DFT results

CuMnLi14O9 (P3), neutral Li vacancy (site 3 of 6), 25-site supercell by DFT (PBEsol) (remark: doubtful: a reported test of magnetic order or of stability may not show what is said of it) → maximum host-atom displacement Δr_max 1.128 Å